Calculated properties

formula, system, method, remark, result
reaction ZrCpCl3* + SiI3* → ZrCpCl2* + SiClI3* on Si-terminated ZrSi2(021) (axes c < a < b), -, optB88-vdW//rev-vdW-DF2, this method puts whole depositions too far uphill, ΔE of reaction with adsorbates at infinite separation 0.62 eV
m-hafnium oxide, "arsenic at the oxygen position, threefold O site, charge +1, As relaxed off the site, like an interstitial beside a vacancy, no free-carrier scattering, 1e20 defects/cm³, 300 K, relaxation-time approximation", PBEsol (partly with r²SCAN force constants) + T-matrix and Boltzmann transport, the same calculation in r2SCAN missed its lab check on dopants that give free carriers; the defect's scattering is probably a little low; the host's anharmonic force constants fit less well than usual, phonon frequency at 50% thermal conductivity accumulation 2.2 THz; mean free path below which phonons carry 50% of the heat 22 nm
4H-silicon carbide, "gallium at the silicon position neighboring gallium at the silicon position, 4H polytype, charge -1, spin 1/2, on the hexagonal site of Si and the hexagonal site of Si, about Cs symmetry, nucleus: C with 4 Si at 1.88 to 1.89 Å, 6.15 Å from the atom with the most spin, mean of 2 alike", PBEsol on HSE06 geometries, -, isotropic ¹³C hyperfine coupling constant 3.78 MHz; dipolar ¹³C hyperfine coupling constant T (A∥ = a_iso + 2T) 2.59 MHz; ∫(ρ↑ − ρ↓) dV over the atom's Voronoi cell 0.024 electrons
monoclinic gallium oxide, "zirconium at the gallium position neighboring zinc at the gallium position, charge 0, on the Ga site with 6 O at 1.94 to 2.07 Å", r²SCAN, -, "Q_Ga (Bader, single atom at r = 2.8 Å from the defect centre) 2.00 e; Q_O (Bader, single atom at r = 3.3 Å from the defect centre) -1.29 e; q_Bader(O) averaged over 2 atoms 3.4 Å from the defect center -1.31 e; Q_O (Bader, single atom at r = 3.5 Å from the defect centre) -1.34 e; Q_O (Bader, single atom at r = 3.7 Å from the defect centre) -1.30 e; Q_Ga (Bader, single atom at r = 4.0 Å from the defect centre) 2.00 e"
a-GaZnO (Ga:Zn = 1:1), "Zn atom (bonded to 4 O; 3.85 Å from the defect) at an O vacancy holding two H (charge 0; as two H on metals; the missing O was bonded to 2 Ga and 1 Zn; nearest metals Ga at 1.8 Å, Ga at 2.1 Å, Zn at 2.1 Å, Ga at 3.5 Å and Zn at 3.7 Å)", HSE06 on r²SCAN geometries, such values missed their lab check; a learned potential made the glass, C_Q (e²qQ/h) of ⁶⁷Zn 22.0 MHz
α-beryllium oxide, "indium at the beryllium position, charge -1", HSE06 (partly with r²SCAN force constants) + T-matrix, "not checked against measurements; the defect's scattering is probably a little low; a charged defect's resonance can depend on the cell's size; from a small supercell, whose images affect the defect strongly", lowest phonon scattering resonance frequency (sharp or broad) from phase-shift analysis 3.3 THz
initially clean rutile SnO2(110) with 3.1 O atoms per nm² each replaced by 2 F atoms, "reaction O(surface) + F2(g) → 2 F(surface) + 1/2 O2(g), 1.29 nm² cell", RPBE//r²SCAN+rVV10, not checked against measurements; sensitive to the slab's thickness, average reaction energy from zero to this coverage -4.38 eV
H interstitial near the interface between HfO2/SiO2 and Si0.5Ge0.5(001) strained to Si, "1.3 Å into the amorphous SiO2 from interface 1, the upper (001) face of Si0.5Ge0.5 against SiO2, bonded to 1 Si at charge +1, bonded to 1 Si at charge -1", HSE, one site in one model; its rebonding leaves an atom further out short of a bond, "net spin moment, q = +1 0.00 μ_B; nearest-neighbor distance of the H atom, to Si, charge state +1 1.472 Å; q_IAO(H), charge state +1 -0.14 e"